First-principles data

| formula | symmetry | system | experiment | method | remark | result |
|---|---|---|---|---|---|---|
| Cr3SnN | R-3m | (11-20) biaxial strain, ε∥ = -3%, ε⊥ = 0 | - | PBE | - | average nearest-neighbor distance ⟨dNN⟩ 2.091 Å; shortest Cr–neighbor distance in the first coordination shell 1.919 Å; longest Cr–neighbour distance in the first coordination sphere 1.949 Å |
| zincblende cadmium(II) telluride | F-43m | - | band gap 1.44 eV (cubic, direct) | GW (G0W0@PBE) | - | theoretical VBM–CBM gap 1.3 eV |
| AlSb | - | sheet, +1.5% uniaxial strain in its plane, at right angles to a shortest lattice vector, other dimensions held | - | LDA (VWN) | - | density of states within about 0.2 eV of the Fermi energy 0.467 states/eV per atom |
| NbSbBr | P3m1 | -1% isotropic strain within the (0001) plane | - | PBE+D3(BJ) | - | unit-cell parameter a 3.211 Å; lattice constant c 7.629 Å; crystal density 7.181 g/cm3; average nearest-neighbor distance ⟨dNN⟩ 2.740 Å; shortest Sb–neighbor distance in the first coordination shell 2.966 Å; longest Sb–neighbour distance in the first coordination sphere 3.211 Å |
| InGaMgO4 | R3m | +1.5% isotropic strain within the (0001) plane | - | PET-OMat-S (machine-learned potential) | - | cell volume per atom 12 Å³/atom |
| Ba4HgCdSn2 | R-3m | - | - | r2SCAN | doubtful: the gap is so narrow that the bands may be crossed or inverted | theoretical Eg (direct) 0.241 eV |
| In2Ga3Al3N8 | Pm | -3% isotropic strain within the (001) plane | - | r2SCAN | - | theoretical Eg (direct) 1.279 eV |
| orthorhombic chromium(III) vanadate | Cmcm | - | ordered moment 2.1 μB (CrVO4 type, for Cr, neutron diffraction) | LDA | - | max. atomic spin moment ms 2.272 μB |
| PbFCl | P63/mmc | under uniaxial strain of -1% in the [0001] direction | unstrained PbFCl (P4/nmm): refractive index 2.15 (single crystal, at 420 nm) | PBE | - | softest optical mode frequency at q = 0 (negative if unstable) 27.94 1/cm; mean electronic dielectric constant ε∞ 4.562; long-wavelength index of refraction (isotropic average) 2.136; optical birefringence (extraordinary minus ordinary) -0.007 |
| Cs3Rb3O2Br2 | Fmmm | - | - | HSE06@PBE | - | theoretical VBM–CBM gap 1.7 eV |
| ordered Ga0.75Al0.25P | Pmm2 | under uniaxial strain of -3% in the [001] direction | - | PET-OMat-S (machine-learned potential) | - | elastic strain energy 5.103 meV/atom; axial stress under uniaxial loading (tensile positive) -2.494 GPa |
| rhombohedral CsGeBr3 | R3m | +2.25% shear strain between [0001] and [11-20] | - | GW (G0W0@PBEsol) | - | theoretical Eg (direct) 1.085 eV |
| rocksalt nickelous oxide | - | - | - | PBE | not the ground state | total magnetic moment per atom 1.0 Bohr magnetons per atom |
| MgCdZnO3 | P1 | P1 configuration, 69% heteroatomic pairs | - | SevenNet-l3i5 (machine-learned potential) | - | transverse wave speed cT in a polycrystalline solid 2.546 km s⁻¹; Debye temperature from elastic wave velocities 356.3 K |
| dicesium selenide | P63/mmc | - | - | revPBE+D3(BJ) | doubtful: it includes the strain energy of another functional's geometry | formation energy per atom -1.0 eV atom⁻¹ |
| PbHfO2S | Pmm2 | - | - | HSE06@PBE | - | theoretical VBM–CBM gap 2.0 eV |
| CdGa2S4 | Fd-3m | -1.2% uniaxial strain along [001] | unstrained CdGa2S4 (I-4): band gap 3.44 eV (298 K, direct; nature of gap disputed, absorption) | PBEsol | - | theoretical VBM–CBM gap 1.4 eV |
| PbSrTi2O6 | I-42m | - | - | MACE-MPA-0 (machine-learned potential) | - | softest optical mode frequency at q = 0 (negative if unstable) -154.2 1/cm |
| BAlNP | Pmc21 | - | - | PBEsol | - | Hill-averaged shear modulus GH 84.79 GPa; Young's modulus (Voigt–Reuss–Hill average) 217.8 GPa; polycrystalline Poisson's ratio ν (Hill average) 0.284; speed of sound (longitudinal, polycrystalline) 9.712 km s⁻¹; transverse wave speed cT in a polycrystalline solid 5.331 km s⁻¹ |
| Al3PAs2 | P3m1 | - | - | PBEsol | - | incompressibility 77 GPa |
| IrCu3Al8 | C222 | -3% isotropic strain within the (010) plane | - | r2SCAN | - | unit-cell parameter a 4.714 Å; b lattice parameter 8.664 Å; lattice constant c 8.349 Å; crystal density 5.831 g/cm3; average nearest-neighbor distance ⟨dNN⟩ 2.483 Å; shortest Ir–neighbor distance in the first coordination shell 2.357 Å |
| MnZnSb2O7 | C2 | - | - | PBE | without LO-TO splitting | maximum zone-center phonon frequency (no LO-TO splitting) 833 1/cm |
| Ba2LaTaO6 | C2/m | -2% isotropic strain within the (001) plane | - | PBEsol | - | cell volume per atom 16 Å³/atom |
| AgNiSbBr | R3m | under an applied pressure of 4.5 GPa | - | PBE | - | density of states within about 0.2 eV of the Fermi energy 0.579 states/eV per atom; ⟨vF⟩ 3.791 10⁵ m/s |
| Ga4AlPAs4 | Cm | (001) biaxial strain, ε∥ = +2.25%, ε⊥ = 0 | - | PET-OMat-S+D3(BJ) (machine-learned potential) | - | elastic strain energy 11.31 meV/atom; direction-averaged in-plane stress σip (positive for tension) 3.422 GPa |
| ordered Sn0.5Si0.5O2 | C2221 | - | - | PBE | - | electron effective mass 0.58 m_0 |
| Al2Au | I4/mcm | +0.75% biaxial strain in the (110) plane | unstrained Al2Au (fcc, Fm-3m): density 7.71 g/cm³ (X-ray density from lattice constant) | PBEsol | - | unit-cell parameter a 6.207 Å; lattice constant c 5.382 Å; crystal density 8.040 g/cm3; average nearest-neighbor distance ⟨dNN⟩ 2.658 Å; shortest Au–neighbor distance in the first coordination shell 2.691 Å; longest Au–neighbour distance in the first coordination sphere 2.727 Å |
| ferrous telluride | P63/mmc | - | FeTe (tetragonal, P4/nmm): density 6.8 g/cm³ (298 K) | PBEsol | - | crystal density 8.104 g/cm3; average nearest-neighbor distance ⟨dNN⟩ 2.524 Å; unit-cell parameter a 3.979 Å; lattice constant c 10.96 Å; ⟨d⟩ from the Fe site to its 6 NNs 2.612 Å |
| Zr2CoCu | Pm | -0.75% uniaxial strain along [001] | - | SevenNet-l3i5 (machine-learned potential) | - | elastic strain energy 0.106 meV/atom; axial stress under uniaxial loading (tensile positive) -0.267 GPa |
| InGaS3 | R32 | +1.6% isotropic strain within the (0001) plane | - | SevenNet-l3i5 (machine-learned potential) | - | cell volume per atom 21 Å³/atom |
| LuTi5 | P6/mmm | - | - | PBE | - | crystal density 5.701 g/cm3; average nearest-neighbor distance ⟨dNN⟩ 2.776 Å; unit-cell parameter a 5.809 Å; lattice constant c 4.130 Å; avg. 1NN shell distance (Ti site) 2.741 Å |
| zincblende cadmium monosulfide | F-43m | shear strain of +3% between the [001] and [110] directions | - | PW91 | - | elastic strain energy 1.894 meV/atom; τ 0.780 GPa |